Computed values

Crystal, Symmetry, Case, Method, Remark, Result
"H-saturated Si(100)-2×1 (two H per dimer, one on each Si)", -, "band of the antisymmetric C-H stretch of CH2 bonded to C and Si (mixed with the antisymmetric C-H stretch of CH2 bonded to two C; one mode per cell) at the reacting site after the step Si-H* + Si(nPr)Cl3 → Si-Si(nPr)Cl2* + HCl, 1.2 nm² per periodic cell", PBEsol, the product may have lower forms, mean length of the stretching bonds 1.108 Å
amorphous InGaZnO4 (cooled at 270 K/ps), -, "O atom (bonded to 2 Ga and 1 Zn; 3.09 Å from the defect) at an O vacancy holding one H (charge +1; as H on metal; the missing O was bonded to 2 In, 1 Ga and 1 Zn; nearest metals Ga at 1.8 Å, Zn at 2.2 Å, In at 2.6 Å, In at 2.8 Å and Ga at 3.3 Å)", LAK on r2SCAN geometries, such values missed their lab check; a learned potential made the glass, quadrupole coupling C_Q of ¹⁷O 4.93 MHz
"Ir(CH₃CH(CH₂)CH₃)(CO)₃(ad) + H(ad) → Ir(CO)₃(ad) + CH₃CH(CH₃)CH₃(ad) (IrAl(110) slab, Al/Ir termination)", -, -, harmonic transition-state theory on RPBE//rev-vdW-DF2, -, "log10 of the forward rate constant in s⁻¹ (200 °C, per site at unit coverages) 2.0; log10 of the forward rate constant in s⁻¹ (300 °C, per site at unit coverages) 3.9; log10 of the forward rate constant in s⁻¹ (400 °C, per site at unit coverages) 5.2; log10 of the backward rate constant in s⁻¹ (300 °C, per site at unit coverages) -1.7"
Zr segregant at the Σ11 (113)[11̄0] STGB in fcc Cu, -, one impurity atom per 0.85 nm², r2SCAN, only its sign was checked against measurements, Rice-Wang change in the work of separation per solute atom (negative if embrittling) (solute left where the cleavage finds it) 0.25 eV; change in the work of separation per area (solute left where the cleavage finds it) 0.05 J/m²
AlN(0001) with 75% NH₂ and 25% NH₃ on the top-layer Al sites, -, "surface N atom (bonded to 2 H and N; accepting 2 H bonds from N; 1.1 Å above the adsorbate-free surface's top heavy atom) beside reacted XeF2 (split into Xe (with no bond to the surface), F (with no bond to the surface) and F (on Al)), adsorption density 1.00 nm⁻²", PBEsol ΔSCF on r2SCAN+rVV10 geometries, "its lab check passed, but had no case like this; the slab has an unscreened polarization field; the slab's own field lowers the top's lines by roughly 0.55 eV against the substrate's; other products may be lower", "core-level N 1s binding energy (from the vacuum level of the adsorbate-free surface, calibrated to one measured line) 403.57 eV; core-level N 1s binding-energy shift (relative to the substrate's own line) 2.73 eV"
monoclinic HfO2, P21/c, "interstitial Ag, net spin 1 μB at charge +2 and 0 μB at charge +1", DD-r2SCAN + one-dimensional multiphonon theory with HSE06 coupling, "one vibration describes it poorly; the host also self-traps holes; such values missed their lab check badly, and real capture can be far faster", direct multiphonon capture cross-section at 300 K (hole capture at charge +1) 2.1e-18 cm²
"SiO₂(101) (α-cristobalite, single SiOH: 4.9 nm⁻²)", -, "Ga atom (in C2H6GaO; bonded to O and C, and to 2 O of the surface) of the adsorbed product of the step O-GaEt2* + H2O → O-GaEt(OH)* + C2H6 (earlier: GaEt3 binds at O-H and loses Et as C2H6), adsorption density 0.61 nm⁻²", PBEsol ΔSCF on r2SCAN+rVV10 geometries, not checked against measurements; the product may have lower forms, core-level Ga 2p3/2 binding-energy shift (relative to Ga bonded to 3 C in gaseous GaEt3) 0.68 eV
Pt, Fm-3m, "in shear on (111) along [11-2], other stresses relaxed", r2SCAN, "a lower, probably false magnetic state was set aside; run without spin, though a magnetic state lies lower at the highest stress", distance between the Pt-Pt neighbours that the load stretches most (at 5.2% shear strain) 2.871 Å; distance between the Pt-Pt neighbours that the load stretches most (at 7% shear strain) 2.903 Å; distance between the Pt-Pt neighbours that the load stretches most (at 10.5% shear strain) 2.964 Å
bare Ru(0001), -, "F atom (bonded to C; F-C 1.35 Å; one of 3 alike) of intact adsorbed hexafluoroacetylacetone (enol), coverage 0.99 per nm²", r2SCAN on r2SCAN+rVV10 geometries, -, "Bader charge of F (ground state) -0.68 e; Bader charge of F (with the core hole, counting its charge) 0.04 e; adsorbate's gain of Bader electrons with the core hole (which overstates the charge transfer) 0.50; range of the initial-state F 1s shifts over the like atoms (highest less lowest) 0.21 eV"
"trisilylamine adsorbed on bare θ-TaN(0001), ending in Ta", -, "coverage 1.12 per nm², reacted: split into Si3NH7 (on Ta) and 2 × H (on Ta), 2 Si-H bonds opened", vdW-DF2, "the same calculation in r2SCAN+rVV10 missed its lab check; the surface is metastable, as it has a lower form; other products may be lower", reactive adsorption energy from the gas (negative if exothermic) -5.97 eV
YSi, Cmcm, Si_Y–V_Y defect complex, RPBE + transition-state theory with r2SCAN vibrations, the same calculation in r2SCAN missed its lab check on diffusion in compounds; a lower path may exist, log10 of the defect's own diffusion coefficient in cm²/s at 300 °C (along a) -15.4
HfZrO₄, Pc, "defect pair of an aluminum substitutional on hafnium and a hydrogen interstitial (Al_Hf–Hᵢ), polar orthorhombic phase, Hf and Zr in alternate (001) planes, charge -2, C1 symmetry, local vibrational mode: the 3rd highest of 3", r2SCAN, -, share of the mode's kinetic energy (on the defect's H) 0.93; share of the mode's kinetic energy (on an O 2.28 Å from the defect's H) 0.03